We ran r2SCAN on CeTi$_2$O$_6$ (C2/c) and found that its bulk modulus is 148 GPa.
We ran r2SCAN on SrSc4Au5 (P4/mmm) and found that its bulk modulus is 96 GPa.
When Hf$_3$Ru$_2$Cu (P4/mmm) is calculated with r2SCAN, the bulk modulus is 180 GPa.
When C24H16Cd2N18 (P-1) is calculated with r²SCAN+rVV10, the bulk modulus is 13 GPa.
We ran r2SCAN on GeAs$_2$O$_7$ (P-1) and found that its bulk modulus is 73 GPa.
When BaTa$_2$O$_3$(PO$_4$)$_2$ (R-3m) is calculated with r2SCAN, the bulk modulus is 88 GPa.
We ran r2SCAN on Sc3Mg3Pd2Au (P-62m) and found that its bulk modulus is 86 GPa.
We ran r2SCAN on Cs$_3$Pb$_2$(CO$_3$)$_3$I (C2/m) and found that its bulk modulus is 17 GPa.
When Pd$_8$Cu$_3$ (C2/m) is calculated with r2SCAN, the bulk modulus is 178 GPa.
We ran r²SCAN+rVV10 on C$_4$H$_2$KN$_5$O$_6$ (P2$_1$/c) and found that its bulk modulus is 22 GPa.
When ScHfIr (Pnma) is calculated with r2SCAN, the bulk modulus is 128 GPa.
When ε-tricopper antimonide is calculated with r2SCAN, the bulk modulus is 97 GPa.
Measurements on AgGaSe2 (I-42d) find a bulk modulus of 54.8 GPa (chalcopyrite). We ran r2SCAN on chalcopyrite AGSe and found that its bulk modulus is 58 GPa.
When Y$_2$RhIrAl (Imm2) is calculated with r2SCAN, the bulk modulus is 121 GPa.
When LaRh2Al2 (P4/nmm) is calculated with r2SCAN, the bulk modulus is 119 GPa.
We ran r2SCAN on TaRh$_6$Zn$_5$ (Cmmm) and found that its bulk modulus is 206 GPa.
Experimentally, Ti2AlC (P63/mmc) has a bulk modulus of 139.6 GPa (polycrystal, 298 K, resonant ultrasound spectroscopy). When Ti2AlC (R3m) is calculated with r2SCAN, the bulk modulus is 145 GPa.
We ran r2SCAN on Sc$_4$MgNi (F-43m) and found that its bulk modulus is 66 GPa.
When BaPt2Si2 (C2/c) is calculated with r2SCAN, the bulk modulus is 112 GPa.
We ran r2SCAN on V$_3$Ru$_5$ (Cmmm) and found that its bulk modulus is 282 GPa.
When TbMn$_2$Si$_2$ (I4/mmm) is calculated with r2SCAN, the bulk modulus is 83 GPa.
We ran r2SCAN on LaIr$_4$B$_4$ (P4$_2$/n) and found that its bulk modulus is 242 GPa.
We ran r2SCAN on CuGa$_2$S$_4$ (P-42m) and found that its bulk modulus is 56 GPa.
We ran r2SCAN on V$_5$Ga (Cmmm) and found that its bulk modulus is 146 GPa.
We ran r2SCAN on La$_2$Ir$_2$Si$_2$C (C2/m) and found that its bulk modulus is 109 GPa.
When YCoGa3Ge (I4mm) is calculated with r2SCAN, the bulk modulus is 97 GPa.
When Sr2Ir4ZnSb3 (P-4m2) is calculated with r2SCAN, the bulk modulus is 125 GPa.
We ran r2SCAN on BaNiSn$_2$ (R-3m) and found that its bulk modulus is 56 GPa.
Experimentally, GaP (zincblende, F-43m) has a bulk modulus of 88.7 GPa. When GaP (P42/mnm) is calculated with r2SCAN, the bulk modulus is 80 GPa.
When Ca2PdScO6 (P21/c) is calculated with r2SCAN, the bulk modulus is 162 GPa.
We ran r2SCAN on TaRu$_6$Al$_5$ (Cmmm) and found that its bulk modulus is 232 GPa.
We ran r²SCAN+rVV10 on C$_9$H$_{21}$Bi (Pc) and found that its bulk modulus is 9 GPa.